Simulation summary

YAlGe [I4/mmm], neutral Al vacancy, 30-atom cell, from the pure elements
functional: DFT-PBEsol
energy of formation: 0.51 eV

dimagnesium titanate [Pbam], neutral missing Ti atom (v_Ti), vs. pure elements, 28 atoms/cell
functional: DFT-PBEsol
energy of formation: 15.39 eV

MgPd2Ag [P4/mmm], neutral missing Ag atom (v_Ag), vs. pure elements, 32 atoms/cell
functional: r2SCAN+rVV10+SOC
energy of formation: 1.65 eV

CaRh2O6 [P-31m], neutral Rh interstitial (Rh_i), vs. pure elements, 27 atoms/cell
functional: MACE-MPA-0 (machine-learned potential)
energy of formation: -1.40 eV